Formula	System	Method	Remark	Result
cubic zinc-blende AlN with 8.33% of the cations substituted by B and 8.33% by Y	relaxed lattice parameters and positions (zero stress), one Al40B4Y4N48 SQS, no configurational averaging	r2SCAN	not checked against measurements	lattice constant a 4.385 Å
layered hexagonal (held flat) AlN with Sr on 12.5% of the cation sites and Zr on 12.5% of the cation sites	stress-free, one quasi-random Al36Sr6Zr6N48 cell	r2SCAN	not checked against measurements	lattice constant a 3.521 Å; lattice constant c 4.317 Å
perovskite CaTiO3 with 2 K for Ca and 2 Nb for Ti in 8 formula units	one quasi-random cell, stress-free, space group Cc, pseudocubic axes a ≤ b ≤ c	PBEsol	not checked against measurements	lattice constant a 3.848 Å; lattice constant b 3.848 Å; lattice constant c 3.900 Å; volume per formula unit 57.76 Å³
polar o-phase Hf0.5Zr0.5O2 (Pca21, No. 29) with Se at an anion-site fraction of 1.56%	relaxed lattice parameters and positions (zero stress), one Hf16Zr16O63Se SQS, no configurational averaging	LDA	not checked against measurements	lattice constant a 5.211 Å; lattice constant b 5.026 Å; lattice constant c 5.038 Å
held-flat layered hexagonal AlN with O on the anion sublattice (6.25% of sites) and compensating vacancies on the cation sublattice (2.08% of sites)	clamped to the wurtzite phase's (0001) plane at 0% biaxial strain, Al47N45O3 cell	r2SCAN	not checked against measurements	lattice constant a 3.108 Å; lattice constant c 4.393 Å
periodic (001) heterostructure of alternating SrTiO3 and SrHfO3 perovskite layers	2/2 period, free-standing, orthorhombic Pmc2_1, apc ≤ bpc	PBEsol	not checked against measurements	lattice constant a 4.006 Å; lattice constant b 4.006 Å; lattice constant c 3.965 Å; volume per formula unit 63.61 Å³; mean bond angle at the anions that join octahedra 161.0 degrees; largest deviation of a cell angle from 90° 0.2 degrees
Ga,Sc-codoped polar orthorhombic (Pca2_1) Hf0.5Zr0.5O2 with Ga on 3.12% and Sc on 3.12% of the cation sites and compensating vacancies on 1.56% of the O sites	relaxed lattice parameters and positions (zero stress), one Hf15Zr15GaScO63 SQS, no configurational averaging	HSE06	not checked against measurements	lattice constant a 5.247 Å; lattice constant b 5.039 Å; lattice constant c 5.074 Å
ZnO, layered hexagonal, buckling suppressed by constraint, Ca dopant on 8.33% of cation sites	0% biaxial strain relative to the wurtzite phase's (0001) plane, one Zn44Ca4O48 SQS cell	r2SCAN	not checked against measurements	lattice constant a 3.281 Å; lattice constant c 4.912 Å
wurtzite AlN co-doped with Sr (25% of cation sites) and Sn (25% of cation sites)	relaxed lattice parameters and positions (zero stress), one Al24Sr12Sn12N48 SQS, no configurational averaging	HSE06	not checked against measurements	lattice constant a 3.437 Å; lattice constant c 5.391 Å
perovskite BaZrO3 with 1 In and 1 Nb both substituting for Zr per 8 formula units	most favorable arrangement found, cell and ions relaxed, space group P-1, referred to pseudo-cubic axes a ≤ b ≤ c	PBEsol	not checked against measurements; its symmetry isn't settled	lattice constant a 4.160 Å; lattice constant b 4.172 Å; lattice constant c 4.174 Å; volume per formula unit 72.43 Å³; mean bond angle at the anions that join octahedra 172.9 degrees; largest deviation of a cell angle from 90° 0.1 degrees
layered hexagonal (held flat) ZnO with Sc on 8.33% of the cation sites and compensating vacancies on 4.17% of the cation sites	stress-free, one quasi-random Zn42Sc4O48 cell	r2SCAN	-	lattice constant a 3.432 Å; lattice constant c 4.486 Å
Ruddlesden-Popper Sr4Ti3O10 with 4 Ba for Sr in 2 formula units	lowest arrangement found, stress-free, space group Fmm2, the ideal Ruddlesden-Popper cell's axes a ≤ b	r²SCAN+rVV10	not checked against measurements	lattice constant a 3.956 Å; lattice constant b 3.956 Å; lattice constant c 28.403 Å; volume per formula unit 222.23 Å³; mean bond angle at the anions that join octahedra 177.1 degrees